Computed values

At the r2SCAN+rVV10 level, Mo substituting for Sn (Mo<sub>Sn</sub>) in ZrSnS<sub>4</sub> (zirconium tin sulfide) [Pmn2<sub>1</sub>, No. 31] (1-in-4 replacement) shows a lattice constant a of 3.667 Å, a lattice constant b of 6.384 Å, a lattice constant c of 11.79 Å, a mean distance from the doped site to its 6 nearest neighbours of 2.493 Å and a change in volume per atom of -1.112 %. According to r²SCAN, Zn substituting for In (Zn<sub>In</sub>) in InAl<sub>3</sub>P<sub>4</sub> (indium aluminum phosphide) [Pc, No. 7] (1-in-4 replacement) has a lattice constant a of 7.542 Å, a lattice constant b of 6.812 Å, a lattice constant c of 7.521 Å, a mean distance from the doped site to its 4 nearest neighbours of 2.383 Å and a change in volume per atom of -1.529 %. At the r²SCAN level, Sc4InC2S [P-6m2] shows a lattice constant a of 3.399 Å and a lattice constant c of 13.63 Å. At the GGA-PBEsol level, Fe2CoPd [P4/mmm] shows a lattice constant a of 2.714 Å and a lattice constant c of 19.75 Å. According to HSE, titanite-type CaGe<sub>2</sub>O<sub>5</sub> [C2/c, No. 15] has a lattice constant a of 6.584 Å, a lattice constant b of 8.779 Å, a lattice constant c of 6.908 Å and a β of the conventional cell of 113.5 °. At the r²SCAN level, Rb<sub>4</sub>MnBr<sub>6</sub> (rubidium manganese bromide) [R-3c, No. 167] shows a lattice constant a of 13.01 Å and a lattice constant c of 16.31 Å. According to r²SCAN, MgMnBi<sub>2</sub>S<sub>4</sub>Cl<sub>2</sub> [C2/m, No. 12] (remark: not the ground state) has a lattice constant a of 12.53 Å, a lattice constant b of 3.864 Å and a lattice constant c of 9.465 Å. According to r²SCAN, InGa3P3As [R3m] has a lattice constant a of 3.963 Å and a lattice constant c of 39.14 Å.